Simulation summary

The etch step (*O)3SiF + CF2(g) → (*O)2SiF-CF2-*O (CF2 inserting into the Si-O back bond) on amorphous SiO2 with 4.1 F per nm² (at a site with one Si that starts bonded to F at 1.56, O at 1.61, O at 1.62 and O at 1.64 Å, whose 1.62 Å bond breaks, 1.45 nm² cell) was studied in HSE06-D3(BJ)//r2SCAN+rVV10 (remark: one edge is a state of the slab's back; one patch of a glass that a learned potential made; one site of one small amorphous model; the surface is metastable, as it has a lower form), where its theoretical thin-slab bandgap (before the etch step, surface states included) equals 7.63 eV, its E_HOMO (slab, before reaction, vs. vacuum) equals -9.82 eV, its LUMO level of the slab before the etch step (E_vac = 0) equals -2.19 eV, its theoretical thin-slab energy gap at the reaction saddle point, taking surface states into account equals 6.12 eV and its theoretical Eg of the thin slab with adsorbed products, surface states included equals 7.27 eV.
Within HSE06-D3(BJ)//r2SCAN+rVV10, the etch step (*Ge)(*GeH)2Ge• + SF4(g) → (*Ge)(*GeH)2GeF + SF3(g) (the dangling bond taking F from SF4) on H-covered Ge(110) with one adatom bound to each topmost Ge (1.36 nm² cell) (remark: its k-points omit Γ, so the gap may be too wide) is found to have a theoretical thin-slab bandgap (before the etch step, surface states included) of 1.14 eV, an E_HOMO (slab, before reaction, vs. vacuum) of -5.04 eV, a LUMO level of the slab before the etch step (E_vac = 0) of -3.90 eV and a theoretical thin-slab energy gap at the reaction saddle point, taking surface states into account of 1.22 eV.
Within HSE06-D3(BJ)//r2SCAN+rVV10, the etch step (*Si)GeCl3 → *SiCl + GeCl2(g) (GeCl2 leaving; once the site has reacted with 2 Cl2) on Cl-covered Si0.5Ge0.5(100) surface (2×1, 1 Cl on each dimer atom) (at the Ge that starts bonded to Cl at 2.18, Cl at 2.18, Cl at 2.20, Cl at 2.77 and Si at 2.53 Å, whose 2.18 Å bond breaks, whose 2.53 Å bond breaks, 1.22 nm² cell) (remark: includes the strain of a crowded layer; its k-points omit Γ, so the gap may be too wide; may include the relief of strain in an etched pit; one random arrangement of the alloy; other bonds change too) is found to have a theoretical gap between the highest occupied and lowest unoccupied levels of the thin slab, surface states included, after the step and loss of any gaseous product of 1.91 eV, a highest occupied eigenvalue of the reacted slab, referenced to the vacuum level, with no gas-phase products present of -6.56 eV and a slab LUMO energy vs. vacuum after reaction, with any gas-phase product removed of -4.65 eV.
Within HSE06-D3(BJ)//r2SCAN+rVV10, the reaction N-H* + Cu(hfac)(vtms) → N-Cu(vtms)* + Hhfac (first ligand exchange; vtms = vinyltrimethylsilane) on (0001) surface of β-Si3N4 covered with NH2 (6.0 nm⁻²) and NH (6.0 nm⁻²) (1.50 nm² cell) is found to have a theoretical electronic gap of the thin slab model with its surface states prior to the reaction step of 4.14 eV, a pre-reaction HOMO level of the slab relative to E_vac of -4.87 eV, a vacuum-aligned lowest empty level of the slab before the surface reaction of -0.73 eV, a theoretical E_gap (thin slab, incl. surface states, after reaction, any gas product removed) of 3.13 eV, a position of the slab's highest filled level on the vacuum scale following the reaction and release of any volatile product of -4.63 eV and an energy of the slab's lowest unoccupied state relative to the vacuum level after reaction and removal of any gas-phase product of -1.50 eV.